Formula & Symmetry & System & Functional & Calculated band gap [eV] \\
\hline
rhombohedral zirconium ditelluride & #166 & - & mTASK & 0.00 \\
C4H7BrINS2 & Cc & at 3 GPa & HSE06+D3(BJ) & 3.44 \\
monoclinic SnAg2SbSe4 & #10 & - & HSE06 & 0.00 \\
orthorhombic Mg3P2O8 & #64 & -2% biaxial strain in the (001) plane & r2SCAN & 6.13 \\
trigonal Sc2H2FBr3 & #156 & - & r2SCAN & 3.29 \\
orthorhombic KTlS & #62 & - & HSE06 & 1.96 \\
monoclinic Ag3K2CsC6 & #12 & - & GW (G0W0 from r²SCAN) & 4.38 \\
tetragonal ZnAuNi2 & #139 & -2.25% biaxial strain in the (001) plane & HSE06 & 0.00 \\